amorphous InGaZnO4 (cooled at 270 K/ps), O atom (bonded to 2 In, 1 Ga and 1 Zn; 3.44 Å from the defect) at an O vacancy (charge +2; the missing O was bonded to 1 In and 2 Ga; nearest metals Ga at 1.6 Å, Ga at 2.1 Å, In at 2.3 Å, In at 3.3 Å and Zn at 3.6 Å); LAK on r²SCAN geometries (remark: such values missed their lab check; a learned potential made the glass; includes a lasting rearrangement of the glass); nuclear quadrupole coupling constant C_Q of ¹⁷O: -3.07 MHz